DFT results

Cu2 Mo1 Rh4 W1 (space group Cmmm, No. 65) by vdW-DF3-opt1 → mean atomic volume 13.6 Å³ per atom
H6 Mg2 Sr1 (space group P-31m, No. 162), -0.75% (11-20) biaxial strain by HISS → calculated direct gap Eg,dir 4.509 eV, strain energy per atom 0.323 meV/atom, average in-plane stress (σxx + σyy)/2 (tensile > 0) -0.540 GPa
CsRbAl2S4 (space group C2) by r2SCAN meta-GGA → mean atomic volume 30.1 Å³ per atom
CrB-type YSi, ε_[010] = -1.5%, uniaxial by HSE06 hybrid DFT (remark: without LO-TO splitting) → ω_max(Γ) 353 1/cm